compound & case & method & remark & E$_{a}$ from the adsorbed reactant [eV] \\
\hline
the reaction Ir(hfac)(CO)2* → Ir(CF3C(O)CC(CF3)O)(CO)2* + H* on Ir(111) precovered with 4.3 C2H5 per nm² & 1.61 nm² cell, hfac: hexafluoroacetylacetonate & RPBE//rev-vdW-DF2 & the barrier may be too high, as the path starts above the reactants' lowest state; the reactant is unbound in this method, so this means little & 2.29 \\